Compound; System; Theory; Remark; Result
amorphous In2O3; "O atom (bonded to 3 In; 2.46 Å from the defect) at interstitial H (charge -1; as a hydroxyl; nearest metals In at 2.6 Å, In at 2.7 Å, In at 2.7 Å, In at 3.2 Å and In at 3.2 Å)"; r²SCAN; "such values missed their lab check; a learned potential made the glass; it may ionize in a larger cell; metals trap two of the electrons, and in HSE06 such forms are almost never as stable as charge +1; includes a lasting rearrangement of the glass"; "C_Q(¹⁷O) 2.71 MHz; electric field gradient asymmetry parameter 0.47"
Ga2O3 with an amorphous structure; "O atom (bonded to 3 Ga; 3.28 Å from the defect) at interstitial H (charge +1; as a hydroxyl; nearest metals Ga at 2.5 Å, Ga at 2.7 Å, Ga at 2.8 Å, Ga at 2.8 Å and Ga at 2.8 Å)"; r²SCAN; "such values missed their lab check; a learned potential made the glass"; "C_Q(¹⁷O) 5.39 MHz; electric field gradient asymmetry parameter 0.35"
amorphous indium gallium zinc oxide with an atomic ratio of In:Ga:Zn = 2:3:1; "O atom (bonded to 2 In, 1 Ga and 1 Zn; 3.43 Å from the defect) at an O vacancy holding one H (charge -1; as H on metal; the missing O was bonded to 2 In and 1 Ga; nearest metals Ga at 1.8 Å, In at 2.2 Å, In at 2.2 Å, Ga at 3.4 Å and In at 3.5 Å)"; LAK on r2SCAN geometries; "such values missed their lab check; a learned potential made the glass; it may ionize in a larger cell; metals trap two of the electrons, and in HSE06 such forms are almost never as stable as charge +1; includes a lasting rearrangement of the glass"; C_Q(¹⁷O) 2.55 MHz
low-density non-crystalline InGaZnO4 (mass density 5.24 g/cm³); "O atom (bonded to 2 Ga and 2 Zn; 3.57 Å from the defect) at interstitial H (charge +1; as a hydroxyl; nearest metals Zn at 2.4 Å, Zn at 2.5 Å, In at 2.7 Å, Ga at 3.5 Å and In at 3.6 Å)"; LAK on r2SCAN geometries; "such values missed their lab check; a learned potential made the glass"; C_Q(¹⁷O) 1.93 MHz